DFT results

r2SCAN+U run on Bi2MgO6V (P2_1/c, no. 14) finished: mean atoms-in-molecules (AIM) basin volume for Bi = 16.9 Å³, mean atoms-in-molecules (AIM) basin volume for Mg = 4.6 Å³, mean atoms-in-molecules (AIM) basin volume for V = 6.8 Å³, mean atoms-in-molecules (AIM) basin volume for O = 12.6 Å³
DFT (r2SCAN) run on BRh3Tb (Pm-3m, no. 221) finished: mean atoms-in-molecules (AIM) basin volume for Tb = 14.7 Å³, mean atoms-in-molecules (AIM) basin volume for Rh = 17.2 Å³, mean atoms-in-molecules (AIM) basin volume for B = 6.5 Å³
r2SCAN+rVV10 run on C12H8O4 (P-1, no. 2) finished: mean atoms-in-molecules (AIM) basin volume for C = 9.4 Å³, mean atoms-in-molecules (AIM) basin volume for H = 5.4 Å³, mean atoms-in-molecules (AIM) basin volume for O = 16.9 Å³
DFT (r2SCAN) run on Na2RuO4 (P21/c) finished: mean atoms-in-molecules (AIM) basin volume for Na = 8.4 Å³, mean atoms-in-molecules (AIM) basin volume for Ru = 10.6 Å³, mean atoms-in-molecules (AIM) basin volume for O = 15.2 Å³
DFT (r2SCAN) run on half-Heusler BiErPt finished: mean atoms-in-molecules (AIM) basin volume for Er = 16.5 Å³, mean atoms-in-molecules (AIM) basin volume for Pt = 27.3 Å³, mean atoms-in-molecules (AIM) basin volume for Bi = 29.8 Å³
DFT (r2SCAN) run on As3Pd4Se5 (R3, no. 146) finished: mean atoms-in-molecules (AIM) basin volume for Pd = 17.2 Å³, mean atoms-in-molecules (AIM) basin volume for As = 19.0 Å³, mean atoms-in-molecules (AIM) basin volume for Se = 21.8 Å³
DFT (r2SCAN) run on ordered Ta2.5Nb0.5Mn2 (P4/mmm, no. 123) finished: mean atoms-in-molecules (AIM) basin volume for Ta = 15.4 Å³, mean atoms-in-molecules (AIM) basin volume for Nb = 16.6 Å³, mean atoms-in-molecules (AIM) basin volume for Mn = 14.0 Å³
r2SCAN+rVV10 run on FeRuS2 (P-4m2, no. 115) finished: mean atoms-in-molecules (AIM) basin volume for Fe = 11.0 Å³, mean atoms-in-molecules (AIM) basin volume for Ru = 16.5 Å³, mean atoms-in-molecules (AIM) basin volume for S = 21.2 Å³